Task: estimate the r²SCAN+rVV10 result for Ge3AsO4F3 (R3).
Answer: density 3.912 g cm⁻³, mean distance to the closest neighbouring atom 1.800 Å, unit-cell parameter a 11.51 Å, lattice constant c 4.592 Å and mean bond length between the As site and its 4 nearest neighbours 1.695 Å